| Crystal | System | Theory | Remark | Result |
|---|---|---|---|---|
| m-ZrO$_{2}$ | N interstitial defect, net magnetization 0 μB (q = -1), 1 μB (q = -2) | DD-r2SCAN | a lower electronic state was found; one charge is never the lowest (negative U); from an extrapolated curve; such values missed their lab check | structural relaxation energy of the q = -2 state from the atomic positions of the q = -1 state 3.24 eV |
| grain-boundary Ar in bcc Mo, S3 (112)[1-10] symmetric tilt boundary | substitutional at the most compressed Mo site, one solute per 0.73 nm² | r²SCAN | this method missed its lab check | energy change on moving the solute from a substitutional site in bulk Mo to the segregation site -0.13 eV |